1. Ba5C12CdN12O12 (#148): r²SCAN+rVV10 formation energy -1.31 eV per atom